compound	symmetry	theory	result	experiment
Na7Sr8Mg9 intermetallic	No. 164	DFT (r2SCAN)	r²SCAN fraction of the positive part of CTE(300 K) compensated by modes with γi < 0 2 %; αV/3 at 300 K (r2SCAN, full QHA) 29.5 10⁻⁶/K; (∂T/∂P)_S at 300 K (r2SCAN) 21.4 K/GPa	-
Si (silicon)	-	DFT (r2SCAN)	r²SCAN fraction of the positive part of CTE(300 K) compensated by modes with γi < 0 28 %; αV/3 at 300 K (r2SCAN, full QHA) 2.9 10⁻⁶/K; maximum coefficient of linear thermal expansion in any direction at 300 K (r2SCAN) 2.9 10⁻⁶/K; r²SCAN coefficient of thermal expansion along the direction of lowest expansion at 300 K 2.9 10⁻⁶/K; spread in linear thermal expansivity among the three axes at 300 K calculated with r2SCAN 0.0 10⁻⁶/K	linear thermal expansion coefficient 2.6 10⁻⁶/K (substrate)
NaBa3Nd3Si6O20	Ama2	DFT (r2SCAN)	r²SCAN fraction of the positive part of CTE(300 K) compensated by modes with γi < 0 1 %; αV/3 at 300 K (r2SCAN, full QHA) 8.1 10⁻⁶/K; maximum coefficient of linear thermal expansion in any direction at 300 K (r2SCAN) 12.1 10⁻⁶/K; r²SCAN coefficient of thermal expansion along the direction of lowest expansion at 300 K 5.6 10⁻⁶/K; thermal expansion coefficient along the axis of lowest expansion at 300 K calculated with r2SCAN 5.6 10⁻⁶/K; spread in linear thermal expansivity among the three axes at 300 K calculated with r2SCAN 6.6 10⁻⁶/K	-
defect chalcopyrite cadmium thioaluminate	-	DFT (r2SCAN)	r²SCAN fraction of the positive part of CTE(300 K) compensated by modes with γi < 0 3 %; αV/3 at 300 K (r2SCAN, full QHA) 6.7 10⁻⁶/K	-